DFT results

1. HfZrMoZn (space group P4mm), (110) surface, 7.1 Å film: HSE12+SOC (remark: doubtful: it includes the strain energy of another functional's geometry) surface formation energy 2.1 J/m²
2. Pb6S5Te (space group P2/m), (110) surface, 3.7 Å film: DFT-HSE06 surface formation energy 0.4 J/m²
3. (010) orthorhombic tantalum manganese boride TaMn2B4 surface (space group Immm), 6.2 Å film: DFT-PBEsol surface formation energy 3.8 J/m²
4. (100) orthorhombic niobium iron boride NbFe4B2 surface (space group Cmmm), 8.4 Å film: MACE-MPA-0 (machine-learned potential) surface formation energy 2.5 J/m²
5. (0001) hexagonal CoSr3C3N3 surface (space group P6_3/m), 10.7 Å film: DFT-PBEsol surface formation energy 0.7 J/m²
6. TiPtAu (space group P4/nmm), (100) surface, 10.1 Å film: r2SCAN+rVV10 surface formation energy 2.6 J/m²
7. (111) cubic intermetallic EuPd3 surface (space group Pm-3m), 4.7 Å film: DFT-PBEsol surface formation energy 1.2 J/m²
8. (100) tetragonal copper silicide Cu8Si surface (space group I4/mmm), 11.3 Å film: PET-OMat-S (machine-learned potential) surface formation energy 1.6 J/m²
9. (110) tetragonal intermetallic Ti4RuPd surface (space group P4/mmm), 8.6 Å film: vdW-DF (remark: doubtful: it includes the strain energy of another functional's geometry) surface formation energy 2.0 J/m²
10. (100) orthorhombic zirconium tantalum nitride ZrTaN3 surface (space group Pnma), 8.6 Å film: DFT-r2SCAN surface formation energy 1.2 J/m²
11. (100) tetragonal cesium gold hydride Cs2AuH5 surface (space group I4mm), 15.5 Å film: DFT-r2SCAN surface formation energy 0.2 J/m²
12. (100) orthorhombic zirconium nickel germanide ZrNiGe surface (space group Pnma), 6.5 Å film: DFT-HSE06 (remark: doubtful: it includes the strain energy of another functional's geometry) surface formation energy 2.3 J/m²
13. (010) orthorhombic indium gallium telluride In4GaTe5 surface (space group Immm), 12.3 Å film: DFT-PBEsol surface formation energy 0.2 J/m²
14. (11-20) rhombohedral CdMgSeTe surface (space group R3m), 8.8 Å film: HISS+SOC (remark: doubtful: it includes the strain energy of another functional's geometry) surface formation energy 0.3 J/m²
15. Sc2Ni3Si (space group P63/mmc), (10-10) surface, 12.8 Å film: PET-OMat-S (machine-learned potential) surface formation energy 1.7 J/m²
16. (10-10) hexagonal intermetallic MgScNi surface (space group P-62m), 18.2 Å film: DFT (LDA) (remark: doubtful: it includes the strain energy of another functional's geometry) surface formation energy 1.3 J/m²
17. Nb2WSi2 (space group P4/mbm), (100) surface, 13.1 Å film: DFT-r2SCAN surface formation energy 2.5 J/m²
18. (110) tetragonal intermetallic V4Pt5Au surface (space group P4/mmm), 5.7 Å film: DFT-HSE06 (remark: doubtful: it includes the strain energy of another functional's geometry) surface formation energy 2.5 J/m²
19. NaTaN2 (space group I-42d), (110) surface, 3.8 Å film: DFT-r2SCAN surface formation energy 2.0 J/m²
20. Au6AgSn8 (space group R-3), (11-20) surface, 8.1 Å film: DFT-r2SCAN surface formation energy 0.5 J/m²
21. PdZrAs2 (space group P4/nmm), (100) surface, 5.8 Å film: DFT-PBEsol surface formation energy 1.4 J/m²
22. Ca2Pd2Bi (space group P4/mbm), (100) surface, 11.6 Å film: DFT-HSE06 (remark: doubtful: it includes the strain energy of another functional's geometry) surface formation energy 0.8 J/m²
23. SrHgSn (space group P63mc), (11-20) surface, 4.9 Å film: DFT-HSE06 (remark: doubtful: it includes the strain energy of another functional's geometry) surface formation energy 0.7 J/m²
24. (110) L21 AlPd2Ti surface, 19.7 Å film: EAM (force field) surface formation energy 1.3 J/m²